DFT results

With HSE06, we obtain for a Si–Si defect pair (Si_Zr–Si_Zr) in monoclinic zirconium(IV) oxide (charge -1, spin 1/2, about C1 symmetry, nucleus: Zr with 7 O at 2.08 to 2.46 Å, with the most spin) (remark: hardly checked against measurements for such a metal; this charge is never the stable one; much of the isotropic part may be the PAW potential's error; the isotropic part is numerically unsure by about 3 MHz; the orbital term is left out, and may be large; the isotropic part lacks core polarization) an a_iso(⁹¹Zr) of 54.9 MHz.